crystal	space group	case	method	result
ordered Mg₀.₄Cd₀.₆S(0 1 0) surface	Imm2	10.2-Å-thick slab	LDA	valence band maximum below the vacuum level 5.78 eV
SrCuPtGe2	I-4m2	(100) surface, 12.9 Å film	PBEsol	DOS near E_F (about ±0.2 eV) 0.458 states/eV per atom
ZrS2I2	-	Cl substituting for I in a sheet, 1 in 12	r2SCAN	EA 4.59 eV
Sn2SiGe5C2	Cm	-	r2SCAN	atomic volume 19.6 Å3/atom